With one-shot HSE06 on r2SCAN+rVV10 orbitals and geometries, we obtain for a freestanding corundum-type Al₂O₃ (α phase, R-3c) nanosheet with (0001) faces and a thickness of 7 cation layers ((hkl) relative to a 4.8 Å × 4.8 Å × 13.0 Å cell, 2 × 2 in-plane supercell, adsorbate-free, 2 Ca on Al sites with 1 V_O per 78 Å² cell, dopants in the first cation layer) (remark: not checked against measurements) a solution energy (taking up rock-salt CaO and giving off corundum) of 0.197 eV per Ca. Calculations on the wet-etch step in which H₃PO₄ in water breaks the Mo-O bond of the MoO₃ cluster model MoO₂(OH)-OMoO₂OH (plus 2 explicit H2O, etchant conc. 1 M, route beginning with attachment of the incoming group to the metal) with PBE0-D3(BJ)/SMD//B3LYP-D4 (remark: this method missed its lab check; a lower path may exist; the metal has fewer neighbors than in many solids, so may react far more easily than its film; the metal may hold too few waters; ωB97M-V's barriers on metals are below measured ones; forms with a further bridge, which can be much lower, were left out) yield a Gibbs free energy barrier at 25 °C (largest rise from the reactants or any preceding minimum) of 30.5 kJ mol⁻¹ and a log10 of the Eyring rate constant per bond (s⁻¹) at 25 °C and 1 M etchant of 7.4. Calculations on a substitutional Ni impurity at the Y site (Ni_{Y}) in cubic yttrium oxide [Ia-3] (Y site, CN = 6 (O), d_avg = 2.28 Å, M = 2 μB (q = -1), 1 μB (q = -2), metastable at q = -2) with DD-r2SCAN (remark: a real capture probably passes through an excited state; one vibration describes it poorly; the host also self-traps holes; from an extrapolated curve; such barriers missed their lab check, and real ones can be far lower) yield a nonradiative hole capture barrier in the Marcus approximation, charge state -2 before capture of 2.05 eV. With DD-PBE0 on HSE06 geometries, we obtain for Ca on Sn's site in rutile SnO2 [P42/mnm] (charge +1, spin 3/2, about Cs symmetry, nucleus: Sn with 6 O at 1.99 to 2.15 Å, 2.15 Å from the atom with the most spin) (remark: the ground state is unsure) a net spin within the atom's Voronoi cell of -0.006 electrons. Calculations on an O atom (of a hydroxyl; neighbours Zn at 1.98 Å (which has 3 O), Zn at 2.01 Å (4 O), Zn at 2.15 Å (5 O); H at 1.002 Å; 1.0 Å from the defect) at interstitial H (charge -1; as a hydroxyl; nearest metals Zn at 2.3 Å, Zn at 2.7 Å, Zn at 2.7 Å, Ga at 2.8 Å and In at 2.8 Å) in amorphous multicomponent oxide with In, Ga and Zn cations in a mole ratio of 1:1:4 with r2SCAN ΔSCF (remark: a learned potential made the glass; metals trap two of the electrons, and in HSE06 such forms are almost never as stable as charge +1; includes a lasting rearrangement of the glass; without the cell's charged background, about 0.2 eV higher per unit of positive charge) yield an O 1s BE shift vs. mean O BE of the defect-free film of 0.87 eV. Calculations on a 3-layer stack of α-In2Se3-type In2S3 (fourfold side down) in AbBcA BaAcB AbBcA stacking (stacking order: bottom → top, anions: uppercase) with rev-vdW-DF2 with spin-orbit coupling (remark: not checked against measurements; rough, as the gap is nearly or fully closed) yield a CBM weight on layer 2 from the bottom of 0.00 % and a CBM weight on layer 3 from the bottom of 99 %. Calculations on an O atom (neighbours Zn at 2.00 Å (which has 5 O), In at 2.11 Å (6 O), In at 2.15 Å (5 O), In at 2.28 Å (6 O)) in amorphous multicomponent oxide with In, Ga and Zn cations in a mole ratio of 5:1:6 (defect-free, melt-quenched sample 5, broadened by 1 eV, energy scale aligned to the experimental peak of ZnO) with r2SCAN with a full core hole (remark: such values missed their lab check; a learned potential made the glass) yield an oxygen K-edge photoabsorption onset (defined by σ reaching 0.25 Mb) of 531.78 eV, an O K-edge XAS intensity-weighted average energy (IWAE, 528–548 eV) of 538.67 eV, a 1st peak energy in O K-XANES (of 2 peaks) of 533.7 eV and an absorption peak position E_peak at the O K edge (peak 2 of 2) of 538.9 eV. Calculations on a substitutional Cu impurity at the Ga site (Cu_{Ga}) in corundum-type gallium oxide (neutral charge state, spin moment 2 μ_B, defect density 1×10²⁰ cm⁻³, orientationally averaged) with PBEsol (partly with r2SCAN force constants) + T-matrix and Boltzmann transport (remark: the same calculation in r2SCAN missed its lab check; leaves out scattering by the defect's spin or reorientation) yield a lattice thermal conductivity at 300 K with defect scattering from the mass difference only of 15.2 W/(m K) and a κ_L (300 K, defect IFC perturbation only) of 15.0 W/(m K).